- SF6 adsorbed on β-Si3N4(0001) with 6.0 NH2 and 6.0 NH per nm², coverage 0.67 per nm², intact: r2SCAN+rVV10 shortest nonbonded distance from adsorbate F to surface H 2.59 Å, largest change in S-F bond length on adsorption -0.011 Å
- hexafluorobutadiene adsorbed on Si(111), with one CH3 on each top Si atom, coverage 0.87 per nm², intact: r2SCAN+rVV10 shortest nonbonded distance from adsorbate F to surface H 2.61 Å